Al4Mo3 [I4/mmm, #139]; SevenNet-l3i5 (machine-learned potential); bulk modulus B0 151 GPa
Sc2GeTe4 [Fd-3m]; r²SCAN; effective mass of electrons 0.40 m_0
Ni2Ru4Ti2B [I4/mmm, #139]; GGA-PBEsol; theoretical band gap 0.00 eV
Co3Mn [P63/mmc, #194], -2% (0001) biaxial strain; r²SCAN (remark: doubtful); E(ε) − E(0) 12.53 meV/atom; average in-plane stress (σxx + σyy)/2 (tensile > 0) -8.774 GPa
AlZnNi4Hf2 [P-3m1, #164]; GGA-PBEsol; theoretical band gap 0.00 eV
CsYO2 [P63/mmc], at 10 GPa; LDA; mean atomic volume 16.0 Å³/atom
NiGeO2 [P1, #1], at 6 GPa; GGA-PBEsol; mean atomic volume 10.1 Å³/atom
CoRuZr2 [R-3m, #166]; PET-OMat-S (machine-learned potential) (remark: not the ground state); E_f -0.46 eV/atom
vacancy-ordered double perovskite Rb2SeBr6 [Fm-3m, #225]; HSE; theoretical band gap 2.67 eV
Ti2VSiC4 [P3m1, #156]; MS1 (remark: doubtful: it includes the strain energy of another functional's geometry); E_f -0.05 eV/atom
gallium(III) antimonide [Fm-3m, #225]; AM05; N(E) within ~0.2 eV of EF 0.548 states/eV per atom; average Fermi velocity 11.76 10⁵ m/s
Pb7Si [P-4m2]; TM; mean atomic volume 38.2 Å³/atom
Bi2PdCs2 [Cmcm, #63]; r2SCANh; theoretical band gap 1.23 eV
HgGaAlSe3Te [P1]; r²SCAN; Debye temperature (elastic) 204.4 K
CuCs2F4 [I4/mmm, #139]; vdW-DF; N(E) within ~0.2 eV of EF 0.174 states/eV per atom; spin polarization ratio near the Fermi energy -98.86 %; maximum site-projected spin moment 0.675 μ_B
Ni2PtCoW2 [P4mm, #99]; GGA-PBEsol (remark: without LO-TO splitting); highest phonon wavenumber at q = 0 (without LO–TO splitting) 244 cm⁻¹
HgBe3S3Se [Pmm2]; r²SCAN; ρ_calc 4.742 g/cc; mean nearest-neighbour (NN) spacing 2.199 angstrom; unit-cell parameter a 3.619 angstrom; cell length b 3.620 angstrom; cell length c 10.77 angstrom; average nearest-neighbor distance at the 4-coordinate Hg site 2.540 angstrom
TiMoCo10 [R-3]; GGA-PBEsol; N(E) within ~0.4 eV of EF 1.263 states/eV per atom; spin polarization ratio near the Fermi energy -29.44 %; maximum site-projected spin moment 1.232 μ_B
M-type lutetium orthotantalate [C2/c, #15], -1% (100) biaxial strain; MGGAC; theoretical band gap 4.72 eV
chalcopyrite copper indium ditelluride, -2.25% [001] uniaxial strain, lateral dimensions fixed; HSE; theoretical smallest direct gap 1.082 eV; E(ε) − E(0) 3.397 meV/atom; uniaxial stress (tension positive) -1.533 GPa; vs measured: unstrained CuInTe2 (chalcopyrite, I-42d): band gap = 0.98 eV
Ac2HfN2Se2 [I4/mmm]; mBEEF (remark: doubtful); effective mass of electrons 0.32 m_0
Tl2NbO3F [I4mm], -1.5% uniaxial strain along [100]; HSE; theoretical smallest direct gap 3.655 eV
In3GaSe3S [Cm], -1% biaxial strain in the (100) plane; r2SCAN0; theoretical band gap 2.43 eV
Sc2Gd2SrO7 [I4/mmm, #139]; PBE+U; unit-cell parameter a 4.052 angstrom; cell length c 20.36 angstrom